Computed values

Within GGA-PBE, β-quartz silicon dioxide (remark: doubtful: it includes the strain energy of another functional's geometry) is found to have an energy relative to the P6322 structure of 8.01 meV/atom.